AuPbF5 in P-1, #2; MVS (remark: doubtful); conduction-band effective mass 0.65 m₀